Simulation summary

Crystal	Space group	System	Functional	Remark	Result
tantalum disilicide (TaSi2)	P6222, no. 180	vacancy-mediated migration of Zr, on Ta's site, paired with a vacancy of Ta, rich limits set by the pure elements or spontaneous vacancies, ignoring other compounds	r²SCAN	this method missed its lab check; an upper bound; diffusion in real samples may be far faster	activation energy of diffusion with equilibrium vacancies, Ta-rich 9.06 eV; activation energy of diffusion with equilibrium vacancies, Si-rich 7.68 eV
Ti2CN	I41/amd, no. 141	Cd–vacancy pair moving on the Ti sublattice, an ordered alloy	r²SCAN	this method missed its lab check; diffusion in real samples may be far faster	diffusion activation energy at the equilibrium vacancy concentration, bulk Ti reference 9.82 eV
NbSi2	P6222	Ge migration by the vacancy mechanism, on Si's site, paired with a vacancy of Si, rich limits set by the pure elements or spontaneous vacancies, ignoring other compounds	RPBE on r²SCAN geometries	the same calculation in r2SCAN missed its lab check; diffusion in real samples may be far faster	activation energy of diffusion with equilibrium vacancies, Nb-rich 2.14 eV; activation energy of diffusion with equilibrium vacancies, Si-rich 2.93 eV
ScAl	Pm-3m	Ru migration by the vacancy mechanism, on Al's site, paired with a vacancy of Al, rich limits set by the pure elements or spontaneous vacancies, ignoring other compounds	PBEsol on r²SCAN geometries	the same calculation in r2SCAN missed its lab check; the whole cell distorts, so it may depend on the cell's size; an upper bound; diffusion in real samples may be far faster	activation energy of diffusion with equilibrium vacancies, Sc-rich 3.19 eV; activation energy of diffusion with equilibrium vacancies, Al-rich 4.12 eV
ZrSi2	Cmcm	In migration by the vacancy mechanism, on Si's site, paired with a vacancy of Si, axes c < a < b, rich limits set by the pure elements or spontaneous vacancies, ignoring other compounds	RPBE on r²SCAN geometries	the same calculation in r2SCAN missed its lab check; diffusion in real samples may be far faster	activation energy of diffusion with equilibrium vacancies, Zr-rich 1.03 eV; activation energy of diffusion with equilibrium vacancies, Si-rich 1.86 eV
molybdenum hemicarbide (Mo2C)	Pbcn, no. 60	vacancy-mediated migration of Ta, on Mo's site, paired with a vacancy of Mo, axes a < c < b, rich limits set by the pure elements or spontaneous vacancies, ignoring other compounds	r²SCAN	this method missed its lab check; diffusion in real samples may be far faster	activation energy of diffusion with equilibrium vacancies, Mo-rich 5.09 eV; activation energy of diffusion with equilibrium vacancies, C-rich 4.83 eV
zirconium monocarbide (ZrC)	Fm-3m, no. 225	vacancy-mediated migration of Si, on C's site, paired with a vacancy of C, rich limits set by the pure elements or spontaneous vacancies, ignoring other compounds	optB86b-vdW on r²SCAN geometries	the same calculation in r2SCAN missed its lab check; diffusion in real samples may be far faster	activation energy of diffusion with equilibrium vacancies, Zr-rich 2.54 eV; activation energy of diffusion with equilibrium vacancies, C-rich 3.73 eV
hafnium metal (Hf)	P63/mmc, no. 194	vacancy-mediated migration of Bi, on Hf's site, paired with a vacancy of Hf	optB86b-vdW on r²SCAN geometries	the same calculation in r2SCAN missed its lab check on differences between solutes	intrinsic diffusion activation energy (equilibrium vacancies) 2.81 eV; activation energy for diffusion with a frozen-in vacancy concentration 0.49 eV
W	Pm-3n	Mn migration by the vacancy mechanism, on W's site, paired with a vacancy of W	optB86b-vdW on r²SCAN geometries	the same calculation in r2SCAN missed its lab check on differences between solutes	intrinsic diffusion activation energy (equilibrium vacancies) 6.29 eV; activation energy for diffusion with a frozen-in vacancy concentration 2.68 eV
hafnium mononitride (HfN)	Fm-3m, no. 225	vacancy-mediated migration of Be, on N's site, paired with a vacancy of N, rich limits set by the pure elements or spontaneous vacancies, ignoring other compounds	PBEsol on r²SCAN geometries	the same calculation in r2SCAN missed its lab check; diffusion in real samples may be far faster	activation energy of diffusion with equilibrium vacancies, Hf-rich 3.77 eV; activation energy of diffusion with equilibrium vacancies, N-rich 5.66 eV
hafnium monocarbide (HfC)	Fm-3m, no. 225	vacancy-mediated migration of Ru, on Hf's site, paired with a vacancy of Hf, rich limits set by the pure elements or spontaneous vacancies, ignoring other compounds	r²SCAN	this method missed its lab check; a lower path may be missing; diffusion in real samples may be far faster	activation energy of diffusion with equilibrium vacancies, Hf-rich 11.73 eV; activation energy of diffusion with equilibrium vacancies, C-rich 10.29 eV
TiRu	Pm-3m, no. 221	vacancy-mediated migration of Sn, on Ti's site, paired with a vacancy of Ti, rich limits set by the pure elements or spontaneous vacancies, ignoring other compounds	PBEsol on r²SCAN geometries	the same calculation in r2SCAN missed its lab check; an upper bound; diffusion in real samples may be far faster	activation energy of diffusion with equilibrium vacancies, Ru-rich 4.78 eV; activation energy of diffusion with equilibrium vacancies, Ti-rich 6.29 eV
niobium mononitride (NbN)	P-6m2, no. 187	vacancy-mediated migration of Ag, on Nb's site, paired with a vacancy of Nb, rich limits set by the pure elements or spontaneous vacancies, ignoring other compounds	optB86b-vdW on r²SCAN geometries	the same calculation in r2SCAN missed its lab check; diffusion in real samples may be far faster	activation energy of diffusion with equilibrium vacancies, Nb-rich 5.83 eV; activation energy of diffusion with equilibrium vacancies, N-rich 3.16 eV
Ti2N	P42/mnm	Hf migration by the vacancy mechanism, on Ti's site, paired with a vacancy of Ti, rich limits set by the pure elements or spontaneous vacancies, ignoring other compounds	RPBE on r²SCAN geometries	the same calculation in r2SCAN missed its lab check; diffusion in real samples may be far faster	activation energy of diffusion with equilibrium vacancies, Ti-rich 5.58 eV; activation energy of diffusion with equilibrium vacancies, N-rich 3.80 eV
trimolybdenum silicide (Mo3Si)	Pm-3n, no. 223	vacancy-mediated migration of Al, on Mo's site, paired with a vacancy of Mo, rich limits set by the pure elements or spontaneous vacancies, ignoring other compounds	r²SCAN	this method missed its lab check; an upper bound; diffusion in real samples may be far faster	activation energy of diffusion with equilibrium vacancies, Mo-rich 4.38 eV; activation energy of diffusion with equilibrium vacancies, Si-rich 3.94 eV
nickel monosilicide (NiSi)	Pnma, no. 62	vacancy-mediated migration of Ir, starting from Ir on Si's site and a vacancy of Si, whose lowest pair has Ir moved to Ni's site, axes b < a < c, rich limits set by the pure elements or spontaneous vacancies, ignoring other compounds	PBEsol on r²SCAN geometries	the same calculation in r2SCAN missed its lab check; diffusion in real samples may be far faster	activation energy of diffusion with equilibrium vacancies, Ni-rich 1.57 eV; activation energy of diffusion with equilibrium vacancies, Si-rich 2.76 eV